Calculated properties

Crystal, System, Method, ¹⁴N Fermi contact hyperfine constant [MHz], Dipolar hyperfine coupling T of ¹⁴N (A∥ = A_iso + 2T) [MHz], ¹⁴N nuclear quadrupole coupling constant [MHz], Voronoi spin population of the atom [electrons]
2H-AlN, "O_{N}–C_{N}, charge +1, spin 1/2, about C1 symmetry, nucleus: N with 4 Al at 1.86 to 1.94 Å, 3.08 Å from the atom with the most spin", DD-PBE0 on HSE06 geometries, 6.25, 2.92, 0.39, 0.053